Calculated properties

[harmonic transition-state theory on rev-vdW-DF2] MoO2Br2* → MoO2Br* + Br* on Mo(110) precovered with 6.2 O/nm², A = 1.12 nm² (remark: this method missed its lab check on clean surfaces' barriers; the layer rearranges into a higher form than its reference, and a lower one may exist; may be too fast, as any rise to the separated fragments isn't counted): log10 γ (reaction probability per gas-phase collision with the surface, no blocking by the layer, 300 °C) = 0.0
[HSE06 on r2SCAN+rVV10 geometries] Gd-doped wurtzite GaN with Gd on 8.33% of cation sites, (0001)-oriented film at 0% biaxial strain, single Ga44Gd4N48 special quasirandom structure, lowest unconstrained polarization-switching path found for 48 formula units (remark: 4f levels left out): calculated band-gap energy (at the transition state) = 2.9 eV
[optB88-vdW//r2SCAN+rVV10] clean Ru(0001), iodoethane adsorbed, supercell area of 1.01 nm² (remark: not checked against measurements): E_ads of the molecule (negative = bound) = -1.37 eV
[harmonic transition-state theory on rev-vdW-DF2] Mo(NH)I2* + H* → Mo(NH)I* + HI* on the Mo/N-terminated β-Mo2N(001) surface (remark: this method missed its lab check on barriers; the program warned about an electronic state; only an estimate, as no saddle converged): log₁₀(k1/s⁻¹), forward step, per site with θ = 1 for each adsorbed reactant, T = 200 °C = -10.0, log₁₀(k1/s⁻¹), forward step, per site with θ = 1 for each adsorbed reactant, T = 300 °C = -5.9, log₁₀(k1/s⁻¹), forward step, per site with θ = 1 for each adsorbed reactant, T = 400 °C = -3.1, common logarithm of the rate constant of the back reaction in s⁻¹ per site, at 300 °C and unit coverages = 9.1